First-principles data

a-In–Ga–Zn–O with cation ratio In:Ga:Zn = 3:2:1, Zn atom (bonded to 4 O; 3.36 Å from the defect) at interstitial H (charge +1; as a hydroxyl; nearest metals Ga at 2.2 Å, Ga at 2.4 Å, Zn at 2.5 Å, In at 3.0 Å and In at 3.0 Å) / r2SCAN meta-GGA (remark: such values missed their lab check; a learned potential made the glass) / electric quadrupole interaction constant C_Q(⁶⁷Zn) -20.3 MHz / quadrupole asymmetry parameter η 0.20
amorphous GaZnO_x (Ga/Zn = 5/1), Zn atom (bonded to 4 O; 3.67 Å from the defect) at interstitial H (charge -1; as H on metal; nearest metals Ga at 1.6 Å, Zn at 1.9 Å, Ga at 3.0 Å, Ga at 3.2 Å and Ga at 3.2 Å) / LAK on r2SCAN geometries (remark: such values missed their lab check; a learned potential made the glass; usually not the lowest form at this charge) / electric quadrupole interaction constant C_Q(⁶⁷Zn) 34.3 MHz
amorphous GaZnO_x (Ga/Zn = 1/1), Zn atom (bonded to 3 O and 1 H; to 4 O without the defect; 1.72 Å from the defect) at interstitial H (charge -1; as H on metal; nearest metals Zn at 1.7 Å, Zn at 1.7 Å, Zn at 3.2 Å, Ga at 3.3 Å and Ga at 3.3 Å) / r2SCAN meta-GGA (remark: such values missed their lab check; a learned potential made the glass; usually not the lowest form at this charge) / electric quadrupole interaction constant C_Q(⁶⁷Zn) -10.5 MHz / quadrupole asymmetry parameter η 0.35
amorphous GaZnO_x (Ga/Zn = 1/2), Zn atom (bonded to 4 O; 3.85 Å from the defect) at an O vacancy (charge +2; the missing O was bonded to 1 Ga and 2 Zn; nearest metals Zn at 2.1 Å, Zn at 2.1 Å, Ga at 2.5 Å, Zn at 2.9 Å and Zn at 3.3 Å) / HSE06 on r2SCAN geometries (remark: such values missed their lab check; a learned potential made the glass; includes a lasting rearrangement of the glass) / electric quadrupole interaction constant C_Q(⁶⁷Zn) 26.1 MHz
amorphous GaZnO_x (Ga/Zn = 1/5), Zn atom (bonded to 5 O at 1.94 to 2.16 Å), melt-quench model no. 7, without defects / HSE06 on r2SCAN geometries (remark: such values missed their lab check; a learned potential made the glass) / electric quadrupole interaction constant C_Q(⁶⁷Zn) 19.9 MHz
amorphous InZnO_x (In/Zn = 1/3), Zn atom (bonded to 4 O at 2.01 to 2.11 Å), melt-quench model no. 5, without defects / HSE06 on r2SCAN geometries (remark: such values missed their lab check; a learned potential made the glass) / electric quadrupole interaction constant C_Q(⁶⁷Zn) -11.8 MHz
a-In–Ga–Zn–O with cation ratio In:Ga:Zn = 1:3:6, Zn atom (bonded to 4 O; 3.55 Å from the defect) at an O vacancy holding one H (charge +1; as H on metal; the missing O was bonded to 4 Zn; nearest metals Zn at 1.8 Å, Zn at 2.1 Å, Zn at 2.7 Å, Zn at 2.8 Å and Ga at 3.5 Å) / HSE06 on r2SCAN geometries (remark: such values missed their lab check; a learned potential made the glass) / electric quadrupole interaction constant C_Q(⁶⁷Zn) 17.8 MHz
amorphous In-Ga-Zn oxide (In:Ga:Zn = 1:1:4), Zn atom (bonded to 4 O and 1 H; to 4 O without the defect; 2.19 Å from the defect) at an O vacancy holding two H (charge 0; as two H on metals; the missing O was bonded to 1 In, 1 Ga and 2 Zn; nearest metals Ga at 1.8 Å, Zn at 2.1 Å, In at 2.4 Å, Zn at 2.6 Å and Ga at 3.3 Å) / LAK on r2SCAN geometries (remark: such values missed their lab check; a learned potential made the glass) / electric quadrupole interaction constant C_Q(⁶⁷Zn) -22.5 MHz
amorphous GaZnO_x (Ga/Zn = 2/1), Zn atom (bonded to 3 O and 1 H; to 4 O without the defect; 1.67 Å from the defect) at interstitial H (charge -1; as H on metal; nearest metals Zn at 1.6 Å, Zn at 1.7 Å, Zn at 2.8 Å, Ga at 3.0 Å and Zn at 3.1 Å) / HSE06 on r2SCAN geometries (remark: such values missed their lab check; a learned potential made the glass; usually not the lowest form at this charge; the sign means little, as η is near 1) / electric quadrupole interaction constant C_Q(⁶⁷Zn) -19.7 MHz
amorphous In-Ga-Zn oxide (In:Ga:Zn = 2:1:3), Zn atom (with a share of the trapped electrons; neighbours O at 1.92, 1.97 and 1.97 Å; nearest metal In at 2.80 Å; 4.25 Å from the defect) at interstitial H (charge -1; as a hydroxyl; nearest metals Zn at 2.5 Å, In at 2.7 Å, Zn at 2.7 Å, Zn at 2.8 Å and In at 3.1 Å) / HSE06 on r2SCAN geometries (remark: such values missed their lab check; a learned potential made the glass; metals trap two of the electrons, and in HSE06 such forms are almost never as stable as charge +1; includes a lasting rearrangement of the glass) / electric quadrupole interaction constant C_Q(⁶⁷Zn) 27.5 MHz / quadrupole asymmetry parameter η 0.43
amorphous InZnO_x (In/Zn = 1/2), Zn atom (bonded to 4 O; 3.51 Å from the defect) at interstitial H (charge -1; as H on metal; nearest metals Zn at 1.6 Å, Zn at 1.7 Å, In at 2.8 Å, Zn at 2.8 Å and Zn at 3.3 Å) / r2SCAN meta-GGA (remark: such values missed their lab check; a learned potential made the glass; usually not the lowest form at this charge) / electric quadrupole interaction constant C_Q(⁶⁷Zn) 17.4 MHz / quadrupole asymmetry parameter η 0.57
amorphous InZnO_x (In/Zn = 2/1), Zn atom (bonded to 4 O; 3.80 Å from the defect) at an O vacancy holding one H (charge -1; as H on metal; the missing O was bonded to 4 In; nearest metals In at 2.0 Å, In at 2.2 Å, In at 2.3 Å, In at 2.6 Å and Zn at 3.5 Å) / r2SCAN meta-GGA (remark: such values missed their lab check; a learned potential made the glass; it may ionize in a larger cell; metals trap two of the electrons, and in HSE06 such forms are almost never as stable as charge +1) / electric quadrupole interaction constant C_Q(⁶⁷Zn) 19.2 MHz / quadrupole asymmetry parameter η 0.18